First-principles data

Task: estimate the r²SCAN result for Ga on Si's site next to interstitial H in α-quartz SiO2 (P3221) (charge 0).
Answer: Si Bader charge (one atom, 3.1 Å from the defect center) 3.25 e, O Bader charge (one atom, 3.2 Å from the defect center) -1.63 e, mean QTAIM charge q(O) of 2 atoms 3.4 Å from the centre of the defect -1.63 e, Si Bader charge (one atom, 3.4 Å from the defect center) 3.25 e, O Bader charge (one atom, 3.7 Å from the defect center) -1.63 e and Si Bader charge (one atom, 3.8 Å from the defect center) 3.25 e

Task: estimate the r²SCAN on r²SCAN+rVV10 geometries result for a surface Si atom (bonded to H and 2 Si, and to C of the adsorbate; 1.4 Å below the adsorbate-free surface's top heavy atom) beside reacted benzaldehyde (inserted into a surface Si-Si bond) on dimerized Si(100) (2×1) fully covered by OH/H pairs, one per dimer, with the OH groups in line along one side of the row (0.85 nm⁻² coverage) (remark: other products may be lower).
Answer: ground-state Bader charge of Si 1.29 e and Bader charge on core-ionised Si, counting the hole's positive charge -0.06 e

Q: What does r²SCAN give for technetium at the silicon position (Tc$_{Si}$) in β-Si$_{3}$N$_{4}$ (charge -1, atom: Si with 4 N at 1.66 to 1.76 Å, 3.0 Å from the defect)?
A: The ground-state Bader charge of Si is 3.09 e and the change in Si Bader charge relative to the perfect crystal is 0.01 e.

Q: What does r²SCAN on r²SCAN+rVV10 geometries give for a surface Si atom (bonded to Si and 4 Ti, and to Hf of the adsorbate; 0.2 Å below the adsorbate-free surface's top heavy atom; one of 2 alike) beside intact adsorbed HfCl4 on clean C54-TiSi$_{2}$(001) (0.64 nm⁻² coverage) (remark: the thin slab distorts; the surface is metastable, as it has a lower form; partly dissociated, with a bond stretched by over 18%)?
A: The ground-state Bader charge of Si is -0.69 e, the Bader charge on core-ionised Si, counting the hole's positive charge is -1.23 e and the max–min spread in initial-state Si 2p3/2 chemical shifts among like atoms is 0.20 eV.

Q: What does r²SCAN give for sulfur at the carbon position (S$_{C}$) in 4H-SiC (4H polytype, charge 0, on the C site with 4 Si at 1.88 to 1.90 Å, atom: Si with 3 C at 1.85 Å, 1 S at 2.49 Å and 3 Si at 2.51 to 2.53 Å, 2.5 Å from the defect)?
A: The ground-state Bader charge of Si is 1.99 e and the change in Si Bader charge relative to the perfect crystal is -0.75 e.